DFT results

Crystal, Symmetry, Case, Functional, Remark, Highest zone-center phonon frequency [cm-1], experiment
cesium arsenate, P6_3, -, DFT-HSE06, without LO-TO splitting, 806, -
SmKSe2, R-3m, P = 1.5 GPa, DFT-PBEsol, without LO-TO splitting, 166, -
L12 FePd3, Pm-3m, at 7.5 GPa, DFT-PBEsol, without LO-TO splitting, 245, -
BeO, F-43m, -, DFT-PBEsol, without LO-TO splitting, 719, "BeO (bromellite, P63mc): highest zone-centre phonon 1097 cm⁻¹ (Raman)"
RuMo, Pm-3m, keeping the VRu lattice, DFT-PBEsol, without LO-TO splitting, 67, -
CdPb2S3, Immm, (001) in-plane biaxial strain of +3%, DFT-PBEsol, without LO-TO splitting, 230, -
strontium stannate, Cmcm, -, DFT-r2SCAN, without LO-TO splitting, 679, -
PbMn3, Fm-3m, keeping the Mn3Ge lattice, DFT-r2SCAN, without LO-TO splitting, 306, -